Calculated properties

At the DFT (r2SCAN) level, the (100) surface of TiNbSb in I4mm (5.3 Å film) shows a specific surface energy of 1.84 J m⁻². According to PET-OMAD-S (machine-learned potential), ZrBi(001) in P2_13, No. 198 (11.5 Å slab) has a specific surface energy of 1.04 J m⁻². At the DFT (r2SCAN) level, Pt4AuCu(101) in P4/mmm, No. 123 (10.7 Å slab) shows a specific surface energy of 1.64 J m⁻². According to hybrid DFT (HSE06), BaMgAg2In(100) in I-4m2, No. 119 (4.5 Å slab) (remark: doubtful: it includes the strain energy of another functional's geometry) has a specific surface energy of 0.65 J m⁻². According to LAK, ZnAlSbTe(11-20) in R3m, No. 160 (4.3 Å slab) (remark: doubtful: it includes the strain energy of another functional's geometry) has a specific surface energy of 0.40 J m⁻². At the HSE03 level, Zr2NbAu(110) in P4/mmm, No. 123 (4.8 Å slab) (remark: doubtful: it includes the strain energy of another functional's geometry) shows a specific surface energy of 1.67 J m⁻². According to DFT (r2SCAN), tetragonal HfO2(100) (5.3 Å slab) (remark: doubtful: the cell's symmetry or starting geometry may have kept it from a lower structure) has a specific surface energy of 2.04 J m⁻². At the MACE-MPA-0+D3(BJ) (machine-learned potential) level, SrSeO3(100) in Pnma, No. 62 (18.7 Å slab) shows a specific surface energy of 0.47 J m⁻². According to MS0, the (100) surface of CuCN2 in Cmcm (5.9 Å film) (remark: doubtful: it includes the strain energy of another functional's geometry) has a specific surface energy of 0.24 J m⁻². According to hybrid DFT (HSE06), the (010) surface of Cs2AgCl7 in I4/mmm (7.6 Å film) has a specific surface energy of 0.07 J m⁻². According to hybrid DFT (HSE06), the (100) surface of Co2PdSi2 in P4/mbm (6.6 Å film) (remark: doubtful: it includes the strain energy of another functional's geometry) has a specific surface energy of 1.43 J m⁻². According to DFT (PBEsol), the (100) surface of CdHg4Se3Te2 in Imm2 (8.9 Å film) has a specific surface energy of 0.20 J m⁻². At the PBEsol+D3 level, Mg2SSe(110) in I-42d, No. 122 (8.2 Å slab) (remark: doubtful: it includes the strain energy of another functional's geometry) shows a specific surface energy of 0.75 J m⁻². At the PET-OMAD-S (machine-learned potential) level, the (11-20) surface of PtPdAgB in R3m (4.6 Å film) shows a specific surface energy of 1.55 J m⁻². According to MACE-MPA-0 (machine-learned potential), SrScPd2Al(100) in I-4m2, No. 119 (6.4 Å slab) has a specific surface energy of 0.96 J m⁻². At the HSEsol level, the (100) surface of Pt8Al in I4/mmm (4.1 Å film) (remark: doubtful: it includes the strain energy of another functional's geometry) shows a specific surface energy of 2.57 J m⁻². At the DFT (PBEsol) level, YRu4Sn6(001) in I-42m, No. 121 (9.8 Å slab) shows a specific surface energy of 1.62 J m⁻². According to HSE12, VNbCSn(11-20) in P-6m2, No. 187 (7.9 Å slab) (remark: doubtful: it includes the strain energy of another functional's geometry) has a specific surface energy of 2.05 J m⁻². According to DFT (LDA), CaBi2O6(11-20) in P-31m, No. 162 (8.3 Å slab) (remark: doubtful: it includes the strain energy of another functional's geometry) has a specific surface energy of 1.27 J m⁻². According to DFT (PBEsol), the (110) surface of Mg5Zr4 in I4/mmm (13.9 Å film) has a specific surface energy of 1.92 J m⁻². According to DFT (r2SCAN), NbMo8(110) in I4/mmm, No. 139 (20.0 Å slab) has a specific surface energy of 3.07 J m⁻². At the DFT (PBEsol) level, PtNiZn3(001) in C2/c, No. 15 (4.3 Å slab) shows a specific surface energy of 1.40 J m⁻². According to DFT (PBEsol), YAgSe2(11-20) in P-3m1, No. 164 (8.0 Å slab) has a specific surface energy of 0.63 J m⁻². At the vdW-DF-cx level, NbPt2(110) in I4/mmm, No. 139 (9.6 Å slab) (remark: doubtful: it includes the strain energy of another functional's geometry) shows a specific surface energy of 2.27 J m⁻².